[HSE06] diamond cubic Si, F–B defect pair (F_i–B_Si) (remark: shallow levels aren't counted): only stable charge = 0 e
[r²SCAN+rVV10 with HSE06 band edges] monoclinic In2Te2Se (Cc), In vacancy defect (v_In), site 4a at 0 0.09 0, in the growth that favours it most: formation energy with Fermi level at valence band top (charge +1) = 1.37 eV, formation energy with Fermi level at valence band top (charge 0) = 1.98 eV, formation energy with Fermi level at valence band top (charge -1) = 2.30 eV, formation energy with Fermi level at valence band top (charge -2) = 3.85 eV, formation energy with Fermi level at valence band top (charge -3) = 5.06 eV